Calculated properties

According to DFT (PBEsol), indium-site mercury in Ti<sub>3</sub>Ir<sub>4</sub>In [No. 123] (1-in-4 replacement) has a mean density of states in a window of roughly ±0.4 eV centred on E<sub>F</sub> of 0.628 states/eV per atom.
At the HSE06 hybrid DFT level, cadmium-site copper (site 1 of 3) in Mg<sub>2</sub>Cd<sub>3</sub>ZnS<sub>6</sub> [No. 156] (1-in-12 replacement) shows a calculated largest E<sub>g</sub> near the Fermi energy of 2.114 eV, a calculated HOMO-LUMO gap of 0.000 eV and a maximum site-projected spin moment of 0.365 Bohr magnetons.
According to r2SCAN meta-GGA, BaPbZr<sub>2</sub>O<sub>6</sub> [No. 44] has a harmonic average of the effective mass of holes over crystal directions of 1.225 m₀.
According to HSE06 hybrid DFT, Zr<sub>3</sub>WN<sub>6</sub> [No. 36] has a V/N of 12.4 A^3/atom.
According to DFT (PBEsol), Ca<sub>2</sub>Au<sub>4</sub>SO<sub>7</sub> [No. 5] (widely separated impurity pair) has a calculated largest E<sub>g</sub> near the Fermi energy of 1.231 eV and a calculated HOMO-LUMO gap of 1.231 eV.
According to r²SCAN+D3(BJ), a (001)-oriented Ca<sub>2</sub>NF surface [No. 227] (thickness t = 12.3 Å) has an electron affinity χ of 1.30 eV.
According to HSE06 hybrid DFT, a (001)-oriented ScAgTe<sub>2</sub> surface [No. 113] (thickness t = 4.6 Å) has an E<sub>surf</sub> of 0.14 J m⁻².
At the DFT (PBEsol) level, niobium-site zirconium in Ti<sub>3</sub>Nb<sub>2</sub>Ru<sub>5</sub> [No. 2] (1-in-6 replacement) shows a substitution energy E<sub>sub</sub> of -0.71 eV.
According to mBEEF, iridium-site silver in CoSb2-type IrN<sub>2</sub> (1-in-16 replacement) (remark: doubtful: it includes the strain energy of another functional's geometry) has a substitution energy E<sub>sub</sub> of 3.01 eV.
At the r2SCAN meta-GGA level, PdPt<sub>3</sub>Ge<sub>2</sub> [No. 26] shows a mean density of states in a window of roughly ±0.4 eV centred on E<sub>F</sub> of 0.187 states/eV per atom, a polycrystalline shear modulus in the Voigt-Reuss-Hill approximation of 36.88 GPa, a Hill-averaged Young's modulus of 103.7 GPa, a Hill-averaged Poisson ratio of 0.405, a polycrystalline longitudinal elastic wave velocity v<sub>l</sub> of 3.938 km s⁻¹ and a polycrystalline transverse sound velocity of 1.573 km s⁻¹.
At the HSE06 hybrid DFT level, a (100)-oriented Zr<sub>2</sub>Rh<sub>2</sub>Ag surface [No. 127] (thickness t = 7.5 Å) shows a calculated electronic band gap of 0.00 eV.
At the rev-vdW-DF2 level, a (001)-oriented La<sub>2</sub>AsSe surface [No. 141] (thickness t = 6.1 Å) shows a mean density of states in a window of roughly ±0.2 eV centred on E<sub>F</sub> of 0.410 states/eV per atom.
At the DFT-LDA level, a (10-10)-oriented NiSn surface [No. 194] (thickness t = 13.6 Å) shows a vacuum work function of 4.43 eV.
At the r2SCAN meta-GGA level, aluminum-site silicon (site 1 of 2) in YScAlN<sub>3</sub> [No. 156] (1-in-8 replacement) shows a unit-cell parameter a of 3.173 angstrom, a unit-cell edge length c of 15.62 angstrom, a doped-site bond distance d<sub>avg</sub>, averaged over the 6 nearest neighbours of 2.051 angstrom and a per-atom volume change ΔV/V<sub>0</sub> of -0.553 %.
At the HSE06 hybrid DFT level, V<sub>2</sub>ZnN [No. 166] shows a mean density of states in a window of roughly ±0.2 eV centred on E<sub>F</sub> of 0.400 states/eV per atom and a Fermi-surface average of v<sub>F</sub> of 4.591 10⁵ m/s.
At the HSE03 level, a (100)-oriented Rh<sub>4</sub>Ni<sub>3</sub>Ge surface [No. 139] (thickness t = 7.6 Å) (remark: doubtful) shows a vacuum work function of 4.75 eV.